Q: What does LDA give for wurtzite Al<sub>0.67</sub>Sc<sub>0.33</sub>N doped with 16.7% La on the cation sites ((0001) film at +1% biaxial strain, one quasi-random Al24Sc16La8N48 cell, uniform polarization reversal through the layered hexagonal structure) (remark: the same calculation in r2SCAN+rVV10 missed its lab check; real films switch at far lower fields)?
A: The forward intrinsic coercive field (maximum-slope estimate from the switching path) is 18.8 MV/cm and the homogeneous-switching coercive field from the path's steepest slope, backward is 24.9 MV/cm.

Q: What does ωB97X-D3(BJ) give for the gas-phase ligand-exchange reaction Nb(CH<sub>3</sub>)<sub>3</sub>Cl<sub>2</sub> + Si<sub>2</sub>H<sub>6</sub> → NbH(CH<sub>3</sub>)<sub>2</sub>Cl<sub>2</sub> + CH<sub>3</sub>SiH<sub>2</sub>SiH<sub>3</sub>?
A: The Nb–H internuclear separation for the new bond in the first-listed product is 1.72 Å, the MBO of the newly formed Nb–H bond in product 1 is 0.97, the Nb Hirshfeld charge (first product) is 0.74 e, the d(Si–C) of the new bond in the second product is 1.88 Å, the Si–C Mayer bond order in the second product (new bond) is 1.11 and the Hirshfeld atomic charge of silicon at the reaction centre in the second product is 0.23 e.

Q: What does r2SCAN give for a Ga atom (bonded to 5 O at 1.82 to 2.10 Å) in amorphous In-Ga-Zn oxide (In:Ga:Zn = 2:2:1) (defect-free, quenched sample 7) (remark: such values missed their lab check; a learned potential made the glass)?
A: The ⁷¹Ga quadrupole coupling C_Q (eQV_zz/h) is 13.4 MHz and the EFG asymmetry parameter η is 0.81.

Task: estimate the HSE06 + Boltzmann transport with a constant relaxation time result for fcc Ag (r2SCAN structure) (remark: the same calculation in r2SCAN missed its lab check on Hall coefficients for a constant mean free path).
Answer: ordinary Hall effect (OHE) coefficient at 295 K (weak field, negative for electrons) -0.846 ×10⁻¹⁰ m³/C